Computed values

* tetragonal P4mm BaTiO3(001) slab between two VN(001) contacts held at the same potential, 16 cation planes thick, ending in TiO2 below and BaO above, rock-salt VN strained to fit the film, abrupt single-domain model, polarized away from the top interface: r²SCAN+rVV10 (remark: not checked against measurements; carriers spilled into the film in r2SCAN+rVV10, so barriers and fields reflect a pinned band edge, not the interface) normal component of the zero-field polarisation for the structure at the film's mid-thickness 36.4 μC/cm², electric displacement field at the center of the film 36.9 μC/cm²
* shorted metal-ferroelectric-metal structure of Pca2_1 HfO2(111) with Ru(0001) as top and bottom electrodes, 6 cation planes thick, hcp Ru strained to fit the film, abrupt single-domain model, polarization counted from cubic fluorite, with 1/2 O added for each outermost cation at its top interface, polarized toward the top interface: r²SCAN+rVV10 (remark: not checked against measurements) out-of-plane polarization Pz of the film's central structure, evaluated at zero field with cubic fluorite as the reference 38.5 μC/cm², electric displacement field at the center of the film 40.2 μC/cm², εzz at the film center (relative to bulk at the same in-plane lattice) -0.1 %, average out-of-plane polar cation–anion displacement in the bulk 0.17 Å
* wurtzite Al0.67Sc0.33N(0001) film sandwiched between Ti-terminated TiN(111) electrodes under short-circuit conditions, film 8 cation planes thick, ordered alloy, zigzag chains of the rarer cation, NaCl-structure TiN coherently strained to the film, abrupt single-domain model, Pt-substituted first metal plane of the top electrode, P toward the top interface: r²SCAN+rVV10 (remark: not checked against measurements; the electrode is strained by up to 5.6%; an electrode reconstructed) polarisation perpendicular to the film for its central atomic structure at E = 0, relative to the h-BN-like layered phase 114.6 μC/cm², electric displacement field at the center of the film 119.3 μC/cm², εzz at the film center (relative to bulk at the same in-plane lattice) 0.8 %
* shorted capacitor of polar (Pca21) Hf0.5Zr0.5O2 (001) on Ti-ended TiN(111) and under Pd(111), 8 cation planes thick, ordered alloy, rock-salt TiN and fcc Pd strained to fit the film, abrupt single-domain model, polarization counted from cubic fluorite, polarized away from the top interface: r²SCAN+rVV10 (remark: not checked against measurements; the top electrode is strained by up to 5.4%; the film became distorted at an interface) out-of-plane polarization Pz of the film's central structure, evaluated at zero field with cubic fluorite as the reference 36.7 μC/cm², electric displacement field at the center of the film 32.2 μC/cm², εzz at the film center (relative to bulk at the same in-plane lattice) 0.5 %
* a shorted capacitor of wurtzite Al0.67Sc0.33N (0001) between Mo(110) electrodes, 8 cation planes thick, ordered alloy with zigzag chains of the rarer cation, bcc Mo strained to fit the film, abrupt single-domain model, with Ta in place of the metal of the electrode's first plane at its top interface, polarized away from the top interface: r²SCAN+rVV10 (remark: not checked against measurements) polarisation perpendicular to the film for its central atomic structure at E = 0, relative to the h-BN-like layered phase 110.5 μC/cm², electric displacement field at the center of the film 112.6 μC/cm², εzz at the film center (relative to bulk at the same in-plane lattice) 0.5 %, average out-of-plane polar cation–anion displacement in the bulk 0.50 Å
* short-circuited VN(001)/wurtzite Al0.67Sc0.33N(0001)/VN(001) capacitor, film thickness 8 cation planes, less abundant cation ordered in zigzag chains, rock-salt-structured VN strained in-plane to match the film, atomically sharp interfaces, single-domain state: r²SCAN+rVV10 (remark: not checked against measurements) polarisation perpendicular to the film for its central atomic structure at E = 0, relative to the h-BN-like layered phase 99.6 μC/cm², εzz at the film center (relative to bulk at the same in-plane lattice) -0.6 %, average out-of-plane polar cation–anion displacement in the bulk 0.50 Å
* shorted MIM capacitor with a wurtzite AlN(0001) dielectric and Pt(111) electrodes, 8 cation planes thick, fcc Pt strained to fit the film, single domain, with 1/3 F added for each outermost cation at its top interface, polarized toward the top interface: r²SCAN+rVV10 (remark: not checked against measurements; an electrode reconstructed) polarisation perpendicular to the film for its central atomic structure at E = 0, relative to the h-BN-like layered phase 133.3 μC/cm², electric displacement field at the center of the film 131.9 μC/cm², εzz at the film center (relative to bulk at the same in-plane lattice) -0.1 %
* Ir(111)/Pca2_1-Hf0.5Zr0.5O2(111)/Ir(111) junction in short circuit, 6 cation planes thick, ordered alloy, fcc Ir strained to fit the film, abrupt single-domain model, polarization counted from cubic fluorite, with 1/2 O removed for each outermost cation at its top interface, polarized toward the top interface: r²SCAN+rVV10 (remark: not checked against measurements) out-of-plane polarization Pz of the film's central structure, evaluated at zero field with cubic fluorite as the reference 31.4 μC/cm², electric displacement field at the center of the film 31.1 μC/cm², εzz at the film center (relative to bulk at the same in-plane lattice) 0.0 %, average out-of-plane polar cation–anion displacement in the bulk 0.17 Å
* shorted MIM capacitor with a wurtzite Al0.86Sc0.14N(0001) dielectric and Ta(111) electrodes, abrupt-interface single-domain slab with 8 cation planes, minority cations forming ordered zigzag chains, film lattice imposed in plane on bcc Ta: r²SCAN+rVV10 (remark: not checked against measurements; an electrode reconstructed) polarisation perpendicular to the film for its central atomic structure at E = 0, relative to the h-BN-like layered phase 121.5 μC/cm², electric displacement field at the center of the film 121.3 μC/cm², εzz at the film center (relative to bulk at the same in-plane lattice) -0.1 %
* short-circuited stack of SrO-ended SrRuO3(001) bottom electrode, tetragonal P4mm BaTiO3 (001) film and SrO-ended SrMoO3(001) top electrode, 17 cation planes thick, ending in TiO2, cubic perovskite SrRuO3 and cubic perovskite SrMoO3 strained to fit the film, abrupt single-domain model, polarized away from the top interface, reached by spontaneous reversal from the opposite polarity: r²SCAN+rVV10 (remark: not checked against measurements; a band edge is near the Fermi level in r2SCAN+rVV10, so carriers may spill into the film) normal component of the zero-field polarisation for the structure at the film's mid-thickness 31.8 μC/cm²
* a shorted capacitor of wurtzite Al0.67Sc0.33N (0001) between Pt(111) electrodes, 8 cation planes thick, ordered alloy with zigzag chains of the rarer cation, fcc Pt strained to fit the film, abrupt single-domain model, with Ru in place of the metal of the electrode's first plane at its top interface, polarized away from the top interface: r²SCAN+rVV10 (remark: not checked against measurements; an electrode reconstructed) polarisation perpendicular to the film for its central atomic structure at E = 0, relative to the h-BN-like layered phase 109.9 μC/cm², electric displacement field at the center of the film 111.7 μC/cm², εzz at the film center (relative to bulk at the same in-plane lattice) 0.5 %